First-principles data

* Ga₂Ge₃N₈Zn₃ (P4̄, No. 81), As incorporated on the N sublattice (As_N) (next to 1 Ga, 2 Ge and 1 Zn), 1/16 substitution: HSE06 calculated maximum bandgap in the neighbourhood of the Fermi energy 1.715 eV, calculated HOMO-LUMO gap 1.715 eV
* intermetallic Ti₂NbSn (Fm3̄m, No. 225), neutral Nb-site vacancy (V_Nb), 32-atom supercell, referenced to the pure elements: HSE06 (remark: doubtful: it includes the strain energy of another functional's geometry) defect formation energy 0.9 eV